crystal, space group, method, magnetic moment [μB/atom]
Sr3Ir2O8, P2_1/m, r²SCAN, 0.00
InTaCl3, R-3, r²SCAN, 0.00